Calculated properties

| formula | symmetry | case | functional | result | measured |
|---|---|---|---|---|---|
| cubic Cs2NaGdI6 | Fm-3m | - | r²SCAN | density 4.30 g/cm³; energy above competing phases 2 meV/atom; cohesive energy 3.09 eV/atom | - |
| monoclinic GeS3 | P21/m | wavelength: 450 | HSE06 with independent particles, at long wavelengths | long-wave refractive index by independent particles on HSE06's bands 3.13; long-wave birefringence by independent particles on HSE06's bands 0.500 | GeS3 (amorphous): refractive index = 2.113 (at 589 nm) |